Simulation summary

| formula | symmetry | method | result |
|---|---|---|---|
| BaCaPd | P2_1/m, #11 | r2SCAN | reflectance dip wavelength 420 nm; R_min at the reflectivity dip 34 % |
| mercury cobalt thiocyanate | I-4, #82 | r2SCAN | ΔEf 0.16 eV atom⁻¹ |
| AgPd2Se3 | P-3m1, #164 | r2SCAN | product of resistivity and electron mean free path along the least favourable axis 875 ×10⁻¹⁶ Ω m² |
| C14H15BrN2O4 | P2_1, #4 | r2SCAN+rVV10 | mh* along a 3.5 m0; m*h,b 12 m0 |